Computed values

At the PBEsol+D3(BJ) level, a two-dimensional structure of Bi₃SbSe₂Te₄ (space group #8) (1 ML) (remark: doubtful) shows an E_vac − E_VBM of 5.96 eV.